Formula	System	Theory	Remark	Mean Br-Zr ICOHP (added Br bonded to 2 Zr) [eV]	Mean Br-Zr bond order ICOBI (added Br bonded to 2 Zr)
hydroxylated monoclinic ZrO2(001), with 7.5 bridging OH per nm², after replacing 7.5 OH per nm² by Br	1.07 nm² cell	r2SCAN+rVV10	from a provisional projection	-2.71	0.49